Simulation summary

Pd(110) + 14.0 Cl/nm² (adsorbed on the bare surface), surface unit cell of 0.86 nm² | r2SCAN+rVV10 (remark: a rebuilt layer, which a real surface needn't reach; its electronic state is in doubt; r2SCAN+rVV10's magnetism here may be an artefact) | mean QTAIM charge of added chlorine bonded to 2 neighbouring Pd, with at least one such neighbour more than 0.6 Å above it: -0.39 e | d_avg(Cl–Pd) for introduced Cl bound to 2 Pd (the highest of them more than 0.6 Å above that Cl): 2.346 Å